Computed values

Crystal  Space group  Method  Remark  net magnetization [μ_B/atom]  experiment
pyrite-type ZnS2  -  r²SCAN  -  0.0  -
Li3Bi  P63/mmc  PBE  -  0.0  -
LaMnGeO  P4/nmm  r²SCAN  the magnetic order is undecided  0.8  -
CrO2  Cmcm  r²SCAN+U  -  0.0  CrO2 (rutile, P42/mnm): saturation moment per atom 0.69 μB
TlNdSe2  R-3m  r²SCAN+rVV10  4f moments left out  0.0  -
LiTaNi2Sb2  R3m  PBEsol  -  0.0  -
PrMgPt  P-62m  r²SCAN  4f moments left out  0.0  -
La2MnH7  R-3m  PBE  -  0.0  -